Calculations on TaPt2B in Cmcm (no spin) with r2SCAN yield a mean atomic volume of 13.5 Å³/atom.
Calculations on Al4Ge3 in C2221 with r2SCAN yield an E_form of 0.04 eV/atom.
Calculations on Sr4CuO5 in P42/mmc with r2SCAN yield a calculated bandgap of 1.29 eV.
Calculations on LaMnSiO5 in C2/c with r2SCAN yield an E_form of -3.05 eV/atom.
Calculations on Cu7ZnO6 in C2/m with r2SCAN+U yield an E_form of -0.79 eV/atom.
Calculations on ordered Sc0.2Ga0.8N in Pmn21 (no spin) with r2SCAN yield an E_form of -0.91 eV/atom.
Calculations on Fe6GaGe in P4/mmm with r2SCAN yield a mean atomic volume of 12.1 Å³/atom.
With r2SCAN, we obtain for SrAl3Ge2 in R-3m a mean atomic volume of 22.6 Å³/atom.
With r2SCAN+rVV10, we obtain for ZnCr2ZrSe6 in P2/m a mean atomic volume of 22.2 Å³/atom.
Calculations on K2VO2S in Cmcm with r2SCAN+rVV10 yield a modulus of elasticity in shear of 29 GPa and an E of 72 GPa.
Calculations on BaZrNbSe5 in P-1 with r2SCAN yield an E_form of -1.55 eV/atom.
Calculations on 2H-tungsten sulfoselenide with r2SCAN+rVV10 yield a crystallographic density Dx of 8.45 g/cm³, a formation energy ΔEcp relative to the most competing phases of 7 meV per atom and an E_coh of 5.48 eV/atom.
With r2SCAN, we obtain for Sr3Nb2As4 in P21/c a net spin moment of 0.00 μB/atom.
Calculations on ThFe2GeC in Cmcm with PBEsol yield a bulk modulus K of 186 GPa.
With r2SCAN+rVV10, we obtain for TcClF3 in P-421m a net spin moment of 0.00 μB/atom.
With PBEsol+DMFT at 600 K with a fixed double counting, paramagnetic, we obtain for Ti2VFe3Ge3 in Pnma (double counting: fixed, bands: pbesol, kelvin: 600) a DMFT bandgap Eg in the PM phase of 0.0 eV, a largest long-lived local moment along one axis in paramagnetic DMFT of 1.43 μB and a largest instantaneous local magnetic moment along one axis from DMFT of 2.12 μB.
Calculations on Sr4SiSe2 in Pnma with r2SCAN yield a mean atomic volume of 32.9 Å³/atom.
With GW (G₀W₀@r2SCAN), we obtain for Cs10Rb2TiPb5Sn3S4 in P1 (start: r²SCAN) a calculated bandgap of 1.73 eV.
With r2SCAN+U, we obtain for Ga3MoO6 in R-3 a mean atomic volume of 10.2 Å³/atom.
With r2SCAN, we obtain for an ordered Hf0.5Zr0.5O2(100) slab in P-4m2 a surface formation energy of 1.52 J/m2.
Calculations on NiGaTe2 in Pc with r2SCAN+rVV10 yield a crystallographic density Dx of 6.65 g/cm³, a formation energy ΔEcp relative to the most competing phases of 77 meV per atom, an E_coh of 3.50 eV/atom and a density of states at the Fermi energy of 0.18 per eV per atom.
With HSE06, we obtain for PtWO4 in Cmmm a net spin moment of 0.00 μB/atom.
With r2SCAN+U, we obtain for CaCrO2 in P4/mmm a mean atomic volume of 12.1 Å³/atom.
In experiments on MgMoO4 (C2/m), the formation enthalpy is -329.9 kcal/mol (298 K). Calculations on beta-magnesium molybdate with r2SCAN yield an E_form of -2.49 eV/atom.